First-principles data

monolayer HfOCl2 in the NbOI2 structure (relaxed from a polar initial structure) was studied in DFT-PBEsol (remark: not checked against measurements; it has no polar well), where its lattice constant along the metal-oxygen chain axis equals 3.935 Å, its lattice constant along the halogen-bridged axis equals 7.368 Å, its thickness between its outer atomic planes equals 3.47 Å and its metal dimerization (long minus short metal-metal distance across the halogen bridges) equals 0.000 Å.
Within DFT (LDA), an NbOI2-type monolayer of NbOI2 (at +4% strain along the halogen-bridged axis with the other axis held, relaxed from a polar start) (remark: not checked against measurements; it has no polar well) is found to have a lattice constant along the metal-oxygen chain axis of 3.834 Å, a lattice constant along the halogen-bridged axis of 7.698 Å, a thickness between its outer atomic planes of 4.46 Å, a metal dimerization (long minus short metal-metal distance across the halogen bridges) of 1.281 Å, a 2D stress along the metal-oxygen chain axis (positive if tensile) of 0.09 N/m and a 2D stress along the halogen-bridged axis (positive if tensile) of 2.49 N/m.
Within DFT-r2SCAN, monolayer HfOF2 in the NbOI2 structure (relaxed from a polar initial structure) (remark: not checked against measurements; it has no polar well) is found to have a lattice constant along the metal-oxygen chain axis of 3.933 Å, a lattice constant along the halogen-bridged axis of 6.642 Å, a thickness between its outer atomic planes of 2.56 Å and a metal dimerization (long minus short metal-metal distance across the halogen bridges) of 0.000 Å.